First-principles data

| formula | symmetry | system | functional | remark | result |
|---|---|---|---|---|---|
| (001) cubic IrAsTe surface | P213, #198 | 6.2 Å thick film | r2SCAN+rVV10 | - | electron affinity 4.55 eV |
| Ba2BiSbO6 | C2/m | Zn substituting for Bi, 1 in 4 | DFT (r2SCAN) | - | unit-cell parameter a 10.35 angstrom; b lattice parameter 5.985 angstrom; c-axis length 5.999 angstrom; ⟨dNN⟩ (dopant site, 6-fold coordination) 2.200 angstrom; volumetric strain based on volume per atom -3.655 % |
| 1T-TaS2 | - | oxygen substitutional on sulfur (O(S)), O doping level: 12.5% | DFT (LDA) | - | DOS within ~0.4 eV of EF 0.441 states/eV per atom |
| (10-11) hexagonal ScCr6Ge6 surface | P6/mmm, #191 | 3.8 Å thick film | DFT (LDA) | doubtful: the cells may be in different spin or electronic states, so their differences needn't come from the stated change | work function Φ 4.84 eV |
| monoclinic MgB2F8 | C2/m, #12 | neutral fluorine vacancy (V(F)) (site 1 of 3), 33 atoms/cell | optPBE-vdW | - | M_tot per cell 1.001 μ_B; largest on-site spin moment 0.280 μ_B |
| trigonal W5Cr3N8 | P3m1, #156 | carbon substitutional on nitrogen (C(N)) (site 1 of 8), C doping level: 12.5% | r2SCAN+rVV10 | - | DOS within ~0.4 eV of EF 0.429 states/eV per atom; spin polarisation near the Fermi level 10.90 %; M_tot per cell 5.681 μ_B; largest on-site spin moment 1.811 μ_B |
| rhombohedral Fe8Si7Ge | R3, #146 | - | DFT (r2SCAN) | - | V/N 10.8 Å^3/atom |
| (100) tetragonal TiRh2Al surface | I4/mmm, #139 | 8.2 Å thick film | DFT-PBEsol | - | surface formation energy 2.41 J m⁻² |
| trigonal Mg2NiO3 | P-3m1, #164 | neutral oxygen vacancy (V(O)) (next to 3 Mg and 3 Ni), 54 atoms/cell | PBEsol+U | - | M_tot per cell 18 μ_B; largest on-site spin moment 1.771 μ_B |
| trigonal GaAl2N2As | P3m1, #156 | neutral nitrogen vacancy (V(N)) (site 1 of 4), pure-element reservoirs, 48-atom supercell | BEEF-vdW | doubtful: it includes the strain energy of another functional's geometry | formation energy E_f 1.89 eV |
| Ta2Al | - | slab cut parallel to the (101) plane, thickness ≈ 10 Å | v2-sregTM | - | DOS within ~0.2 eV of EF 0.811 states/eV per atom |
| monoclinic Ag4SiSe4 | Cm, #8 | - | DFT (r2SCAN) | - | unit-cell parameter a 9.115 angstrom; b lattice parameter 9.030 angstrom; c-axis length 6.654 angstrom; ρ_calc 6.269 g/cc; ⟨dNN⟩ 2.488 angstrom; conventional-cell β 131.4 ° |
| monoclinic Fr2Na3LiP2 | Pm, #6 | - | DFT-PBEsol | - | ρ_calc 4.029 g/cc; ⟨dNN⟩ 2.999 angstrom; unit-cell parameter a 6.863 angstrom; b lattice parameter 4.843 angstrom; c-axis length 7.241 angstrom; conventional-cell β 90.57 ° |
| orthorhombic NiPt7Cu | Imm2, #44 | - | EAM (force field) | - | bulk modulus K 267 GPa |
| (100) tetragonal Ti2RhSi2 surface | P4/mbm, #127 | 9.1 Å thick film | DFT (r2SCAN) | - | DOS within ~0.2 eV of EF 0.525 states/eV per atom |
| monoclinic Pb4Hf3TiO12 | Pm, #6 | - | hybrid DFT (HSE06) | - | computed widest gap in the density of states around EF 3.936 eV; computed E_gap (HOMO-LUMO) 3.936 eV |